Calculated properties

HSE06-D3(BJ) run on α-cristobalite SiO₂(101) surface with 4.9 single silanol groups per nm², band of the O-H stretch of OH bonded to Si (one mode per cell) at the reacting site after the step O-H* + SiMe3(NMe2) → O-SiMe3* + HNMe2, 1.6 nm² surface cell (remark: not checked against measurements; the product may have lower forms) finished: IR intensity per cell with the field normal to the surface = 20 km/mol